r²SCAN+rVV10 gives a surface Pt atom (bonded to 9 Pt, and to 2 Si of the adsorbate; 0.2 Å above the adsorbate-free surface's top heavy atom) beside reacted Si2H6 (split into 2 × SiH (on Pt) and 4 × H (on Pt)) on clean Pt(111) (adsorbed at a surface density of 0.94 × 10¹⁴ per cm²) (remark: other products may be lower) a length of the shortest platinum–platinum bond of 2.82 angstrom, a maximum Pt–Pt bond length of 2.91 angstrom and a platinum–silicon bond distance to the adsorbate of 2.30 angstrom.